Calculated properties

| Compound | Symmetry | Method | Result |
|---|---|---|---|
| orthorhombic intermetallic Nb3MoRu2 | Cmmm | DFT-r2SCAN | product of resistivity and electron mean free path along the least favourable axis 22.7 ×10⁻¹⁶ Ω m² |
| Sc5Sn2Bi2 | Cmce | DFT-r2SCAN | Vzz at the Sn nucleus 10.1 ×10²¹ V/m²; asymmetry parameter η of the Sn EFG tensor 0.09; Vzz at the Bi nucleus -11.1 ×10²¹ V/m²; asymmetry parameter η of the Bi EFG tensor 0.68; modulus of the bismuth nuclear quadrupole coupling e²Qq/h 114 MHz; maximum bismuth nuclear quadrupole resonance (NQR) frequency 18.2 MHz |
| triclinic Ni(O2)Cl | P-1 | DFT-HSE06 | calculated lowest direct bandgap 1.21 eV |
| cubic yttrium hydride oxide | F-43m | DFT-r2SCAN | average Bader charge of Y 2.16 e; average Bader charge of O -1.45 e; average Bader charge of H -0.71 e |
| orthorhombic Ag2SnGeS4 | Pmn2_1 | DFT-r2SCAN | DOS effective mass md* of the conduction band 1.5 m0; Nc at 300 K 4.5e+19 cm^-3; energy separation between the two lowest conduction bands 0.05 eV; hole effective mass 0.52 m0; valence-band density-of-states effective mass 2.2 m0; valence band effective density of states Nv at 300 K 8e+19 cm^-3 |
| orthorhombic thorium rhenium phosphide ThRe4P2 | Cmmm | DFT-r2SCAN | Re εr at 633 nm wavelength 26; imaginary part of the dielectric function at 633 nm 21 |
| monoclinic bismuth gallium oxide Bi3GaO6 | P2_1/c | DFT-r2SCAN | Vzz at the Ga nucleus 1.71 ×10²¹ V/m²; asymmetry parameter η of the Ga EFG tensor 0.71; modulus of the gallium nuclear quadrupole coupling e²Qq/h 7.08 MHz; maximum gallium nuclear quadrupole resonance (NQR) frequency 3.83 MHz |
| Th2AlSi2 | Immm | DFT-r2SCAN | ε″ (interband, 0.5 eV) 55; ε″ (interband, 0.75 eV) 34; ε″ (interband, 1 eV) 35; ε″ (interband, 1.25 eV) 35; ε″ (interband, 1.5 eV) 31; ε″ (interband, 2 eV) 27 |
| orthorhombic intermetallic Ca3Ag5Al6 | Pmmn | DFT-r2SCAN | product of resistivity and electron mean free path along the least favourable axis 36.8 ×10⁻¹⁶ Ω m² |
| tetragonal GaCrCl2F | P4/mmm | r²SCAN+U | calculated bandgap 0.74 eV |
| triclinic C14H11ClN2O | P-1 | r²SCAN+rVV10 | stiffness coefficient c24 2.5 GPa; stiffness coefficient c25 -0.5 GPa; stiffness coefficient c26 0.6 GPa; stiffness coefficient c34 -3.2 GPa; stiffness coefficient c35 -3.8 GPa; stiffness coefficient c36 0.1 GPa |
| monoclinic calcium yttrium selenide CaY5Se6 | C2/m | DFT-r2SCAN | plasma frequency 4.41 eV; rms band velocity at the Fermi level 6.48 ×10⁵ m/s; electrical resistivity times electron MFP 17.7 ×10⁻¹⁶ Ω m²; smallest principal plasma frequency 4.01 eV; max. plasma freq. 4.82 eV; resistivity × MFP along the best axis 15.3 ×10⁻¹⁶ Ω m² |
| hexagonal strontium platinum boride SrPt6B2 | P6/mmm | DFT-r2SCAN | elastic shear modulus 48.9 GPa; Young's modulus (Y) 134 GPa; lateral contraction ratio ν 0.37; density 14.1 g/cc; modulus of hydrostatic compression 171 GPa; universal elastic anisotropy (AU) 2.9 |
| orthorhombic C7H8S3 | P2_12_12_1 | r²SCAN+rVV10 | cell volume per atom 11.1 Å3/atom |
| cubic radium manganese zirconium oxide Ra2MnZrO6 | Fm-3m | r²SCAN+U | DOS effective mass md* of the conduction band 8.7 m0; Nc at 300 K 6.4e+20 cm^-3; energy of the next same-spin conduction band above the lowest conduction band 0.00 eV; hole effective mass 3.2 m0; valence-band density-of-states effective mass 13 m0; valence band effective density of states Nv at 300 K 1.2e+21 cm^-3 |
| Ba2GeS4 | Pnma | r²SCAN+rVV10 | mean Bader atomic volume of barium 27.0 Å³; mean Bader atomic volume of germanium 12.1 Å³; mean Bader atomic volume of sulfur 30.5 Å³ |